Calculated properties

DFT-LDA predicts that 2H-tungsten diselenide (P6$_3$/mmc) (-1.2% isotropic strain within the (0001) plane) has a calculated smallest direct gap of 1.783 eV. Experiment gives unstrained WSe2 (2H, P63/mmc) a smallest direct gap of 1.78 eV (single crystal, 117 K, A exciton series limit, n = 2 to 5, thickness above 200 nm, exciton absorption series). DFT (PBEsol) predicts that lanthanum dititanate (Fd$\bar{3}$m) (same cell size and shape as La$_2$Zr$_2$O$_7$) has a mean distance to the nearest neighbour of 2.121 Å and a mean distance from the Ti site to its 6 nearest neighbours of 2.046 Å. HSE06@PBE predicts that Y$_2$GeSiO$_7$ (Cm) (uniaxially strained by -1.5% along [001]) has a calculated smallest direct gap of 6.280 eV. DFT (r2SCAN) predicts that SnGe$_2$ (Pnnm) (remark: doubtful: it includes the strain energy of another functional's geometry) has a formation energy of 0.39 eV/atom.